DFT results

rhombohedral VCo2Si3 (space group R3m) | vdW-DF2 (remark: doubtful: it includes the strain energy of another functional's geometry) | formation energy -0.19 eV/atom
CaHgGe (space group P63mc) | GGA-PBEsol | formation energy -0.56 eV/atom
VRe3Te8 (space group R-3m) | rev-vdW-DF2 | formation energy 0.12 eV/atom
hexagonal KSnP (space group P63mc) | DFT-LDA | formation energy -0.40 eV/atom